With HSE12s, we obtain for a Cr_{Al}⁰ center in AlCrN₂Ti₄ in P-6m2 (calculated in a cell of 32 atoms) (remark: doubtful) a total spin moment per cell of 14.51 μB. Calculations on a Hf_{Ag} center in delafossite AgInO₂ (substituted fraction x = 1/7) with BLYP (remark: doubtful) yield a total spin moment per cell of 0.483 μB and a highest spin moment of any atom of 0.239 μB. Calculations on a Rb_{Sr} center (8-fold site) in beta-O₄SiSr₂ (substituted fraction x = 1/8) with r²SCAN yield a total spin moment per cell of 1 μB and a highest spin moment of any atom of 0.200 μB. Calculations on a N_{O} center (site 2 of 4) in Ba₂MnO₃ in C2/c (substituted fraction x = 1/12) with r²SCAN (remark: not the ground state) yield a total spin moment per cell of 19 μB and a highest spin moment of any atom of 4.001 μB. With r2SCAN+rVV10, we obtain for a V_{Cl}⁰ center (2-fold site) in Cl₆K₂MnNa in I4/m (calculated in a cell of 30 atoms) a total spin moment per cell of 13 μB and a highest spin moment of any atom of 4.183 μB. With GGA-PBEsol, we obtain for an Y_{Ca} center in CaCrF₅ in C2/c (substituted fraction x = 1/4) a total spin moment per cell of 13 μB and a highest spin moment of any atom of 2.704 μB. With HSE, we obtain for a neutral H interstitial in SrIrCoO6 in P312 (27-atom cell) a total spin moment per cell of 1 μB and a highest spin moment of any atom of 0.795 μB. With HSE, we obtain for Ni substituting for Co in CoPO4 in Pnma (25% Ni) (remark: not the ground state; doubtful: two programs disagree under PBEsol) a total spin moment per cell of 13 μB and a highest spin moment of any atom of 3.179 μB. With r²SCAN, we obtain for an In_{Mg} center in MgS₄Zn₃ in Pmm2 (substituted fraction x = 1/4) a total spin moment per cell of 0.924 μB and a highest spin moment of any atom of 0.248 μB. With r2SCAN+rVV10, we obtain for a Pt_{Ta} center in orthorhombic LaO₄Ta (substituted fraction x = 1/4) a total spin moment per cell of 1 μB and a highest spin moment of any atom of 0.399 μB. With HSEsol, we obtain for Ag substituting for Pd (site 3 of 7) in Fe3Pd13 in Amm2 (1 in 26) (remark: doubtful) a total spin moment per cell of 27.95 μB. With vdW-DF-cx, we obtain for a Fe_{Mg} center (4-fold site) in low-pressure BMg₃N₃ (substituted fraction x = 1/18) a total spin moment per cell of 4.06 μB and a highest spin moment of any atom of 3.384 μB. With r2SCAN+D4, we obtain for a neutral H interstitial in K2MgCl2I2 in I4/mmm (35-atom cell) a total spin moment per cell of 1 μB and a highest spin moment of any atom of 0.753 μB. Calculations on Ge substituting for Bi in YBiO3 in C2/c (1 in 8) with r²SCAN yield a total spin moment per cell of 1 μB and a highest spin moment of any atom of 0.147 μB. With N12-SX, we obtain for a Pb_{V} center in Br₆Cs₂V in Fm-3m (substituted fraction x = 1/4) a total spin moment per cell of 3 μB and a highest spin moment of any atom of 0.976 μB. With PBEsol+SOC, we obtain for a Fe_{Ti} center in S₂Ti in I4₁/amd (substituted fraction x = 1/8) (remark: doubtful: the moment doesn't fit the electron count, so bands are partly filled on this k-mesh) a total spin moment per cell of 1.887 μB, a highest spin moment of any atom of 1.565 μB and a maximum magnitude of the site-projected orbital moment of 0.066 μB.